Task: estimate the HSE06 result for the (Vac_O + Vac_Si) complex in hafnon (hafnium silicate) (remark: the host may rearrange around v_O–v_Si(+1); v_O–v_Si can rearrange into a lower defect).
Answer: metastable transition level above valence band (+1/0) 2.64 eV and metastable transition level below conduction band (+1/0) 4.60 eV

Q: What does r2SCAN+rVV10 give for MnS5F (P1, triclinic)?
A: The theoretical layer band gap is 0.00 eV.

Q: What does r2SCAN give for the Ir4NiY2Si3 (100) surface (P-4m2, tetragonal) (outermost layer YNiIr2Si, subsurface YIr2Si2 and, on the other side, outermost layer YIr2Si2, subsurface YNiIr2Si)?
A: The mean surface energy is 2.01 J/m² and the mean tensile surface stress averaged over directions is 2.0 N/m.

Task: estimate the r2SCAN result for the BaVO5SeF (100) surface (Pbca, orthorhombic) (outermost layer O (out of BaO), subsurface Se, O, 2 O, Ba (out of BaO), F, V, O, O, V, F and BaO, from the bulk band edges).
Answer: electron affinity 3.86 eV

Task: estimate the r2SCAN result for the (001) surface of Zn2Si2AsP3 (C2) (ending in half a plane of As over Zn, from the bulk band edges).
Answer: electron affinity 3.53 eV

Task: estimate the r2SCAN with HSE06 band edges result for Vac_O in lanthanum magnesium titanate (P21/c, monoclinic) (Wyckoff position 4e (0.33, 0.22, 0.04), at the chemical potential limit most favorable to the defect) (remark: further charges may be stable).
Answer: formation energy with Fermi level in mid gap -1.45 eV

Q: What does r2SCAN give for the Fe3Tb4B6 (110) surface (C2/m, monoclinic) (outermost layer half a plane of Tb, subsurface 2 B and Tb)?
A: The work function is 2.88 eV.

Q: What does r2SCAN with HSE06 band edges give for La_Ba in W2Zn2SrBa3O12 (R3m, rhombohedral) (Wyckoff site 3a, x = 0, y = 0, z = 0.5) (remark: further charges may be stable)?
A: The transition level above valence band (+1/0) is 3.83 eV and the transition level below conduction band (+1/0) is 0.66 eV.

Task: estimate the r2SCAN result for the fluorite-type Sn2Pt (111) surface (outermost layer Sn, subsurface Pt).
Answer: work function 4.27 eV

Q: What does r2SCAN+rVV10 give for the Hg3K2Ge2S8 (10-1) surface (C2, monoclinic) (outermost layer 2 S, subsurface 2 S and Ge)?
A: The theoretical gap at face is 1.72 eV.

Q: What does HSE06 give for the (Fe_Ga + Li_Ga) complex in monoclinic gallium oxide?
A: The binding energy (positive if they attract) (Fermi level at the host's own trapped hole's level) is 0.06 eV, the binding energy (positive if they attract) (Fermi level at mid-gap) is 0.09 eV, the binding energy (positive if they attract) (Fermi level at the conduction band's bottom) is -0.30 eV and the binding energy (positive if they attract) (between neutral defects) is 0.24 eV.

Task: estimate the r2SCAN+rVV10 result for C16H20Mo6N6NiO22 (P-1, triclinic).
Answer: layer net moment 2 μB per formula unit, layer thickness between outermost nuclei 11.65 Å, layer spacing in the crystal 9.41 Å and shortest contact between layers 1.95 Å

Task: estimate the PBE0 result for Al_Zr in ordered Hf0.5Zr0.5O2 (Pc, monoclinic) (alloy in an ordered configuration) (remark: the host may rearrange around Al_Zr(+1)).
Answer: transition level above valence band (+1/0) 0.90 eV

Q: What does r2SCAN with HSE06 band edges give for F_O in GeAs2O4 (P21/c, monoclinic) (atomic position 4e: 0.17, 0.7, 0.52) (remark: further charges may be stable)?
A: The unpaired electrons (charge +1) is 0.00, the unpaired electrons (charge 0) is 1 and the unpaired electrons (charge -1) is 0.00.

Task: estimate the r2SCAN with HSE06 band edges result for Yb_Ag in In2ZnAg2S5 (Cm, monoclinic) (2a (0, 0, 0), allowed μ_i giving the lowest defect ΔH_f) (remark: further charges may be stable).
Answer: formation energy with Fermi level at valence band top (charge +2) -0.17 eV and formation energy with Fermi level at valence band top (charge +1) 0.14 eV

Task: estimate the r2SCAN with HSE06 band edges result for Vac_O in clinopyroxene magnesium metagermanate (C2/c, monoclinic) (8f position, fractional coordinates 0.12, 0.26, 0.12, synthesis conditions most favouring the defect) (remark: further charges may be stable).
Answer: formation energy with Fermi level in mid gap 0.85 eV